Simulation summary

r2SCAN+SOC run on Ti4WGe3 (C2/c, #15), v_Ge× (next to 8 Ti and 2 W), 32 atoms per supercell, pure elements as reference (remark: doubtful: it includes the strain energy of another functional's geometry) finished: E_form = 3.9 eV